DFT results

Within DFT-r2SCAN, orthorhombic F₂HNa in Pnnm is found to have a frequency of the most intense IR-active phonon of 1511 cm^-1, an intensity of the strongest IR band of 1981 km/mol, an infrared intensity sum of 4412 km/mol and a maximum polar LO phonon wavenumber of 1966 cm^-1.